Simulation summary

| Crystal | Space group | Case | Theory | Remark | Result |
|---|---|---|---|---|---|
| 1T-HfS2 | - | Re_Hf center, on 1 of 9 sublattice sites | r2SCAN | - | net spin moment of the cell 3 μB; largest spin moment on one atom 1.895 μB |
| tetragonal Fe2NiAs | #139 | (100)-oriented surface, 3.5 Å thick layer | r²SCAN+SOC | - | magnetic moment 1.7 μB/atom |
| monoclinic Al2TaNbO8 | #8 | Si_Al center (site 1 of 2), on 1 of 8 sublattice sites | r2SCAN | - | lattice constant a 12.10 Å; lattice constant b 3.764 Å; lattice constant c 6.464 Å; mean distance from the doped site to its 6 nearest neighbours 1.811 Å; change in volume per atom -0.709 % |
| trirutile MgBi2O6 | - | Cr_Bi center, on 1 of 8 sublattice sites | LDA | doubtful: it includes the strain energy of another functional's geometry | substitution energy -3.0 eV |
| hexagonal Ca2Cu3Zn | #194 | - | MACE-MPA-0 (machine-learned potential) | - | elastic constant C44 22.71 GPa; Poisson's ratio (Hill average) 0.300; longitudinal speed of sound in a polycrystal 4.184 km/s; transverse speed of sound in a polycrystal 2.236 km/s; elastic Debye temperature 282.1 K |
| TiAuZn2 | - | (110) slab, t ≈ 9 Å, outermost Zn atoms replaced with Mg | PBEsol | - | work function 4.1 eV |
| PdCuZn2 | P4/mmm | Ag substituting for Pd, 1 in 8 | PET-OMAD-S (machine-learned potential) | - | substitution energy 1.2 eV |
| orthorhombic ordered Zr0.375Ti0.625N | #22 | C_N center (site 2 of 5), on 1 of 16 sublattice sites | HISS | - | density of states within about 0.4 eV of the Fermi level 0.312 states/eV per atom |
| hexagonal CaAs | #189 | (10-10)-oriented surface, 4.5 Å thick layer | LDA | doubtful: the gap is so narrow that the bands may be crossed or inverted | theoretical band gap 0.1 eV |
| orthorhombic Fe2CoPt3Ni2 | #47 | Al_Fe center, on 1 of 8 sublattice sites | SOGGA | - | density of states within about 0.4 eV of the Fermi level 0.801 states/eV per atom; spin polarisation near the Fermi level -37.08 %; net spin moment of the cell 37.64 μB; largest spin moment on one atom 3.022 μB |
| tetragonal RuIr2Co | #123 | (110)-oriented surface, 5.7 Å thick layer | PBEsol | doubtful | magnetic moment 0.3 μB/atom |
| monoclinic Co2Ni3PtSi6 | #6 | - | PBEsol | - | density of states within about 0.4 eV of the Fermi level 0.279 states/eV per atom; energy of mixing from CoNi2Si3 and CoPt2Si3 in the P21/m structure 11.61 meV/atom |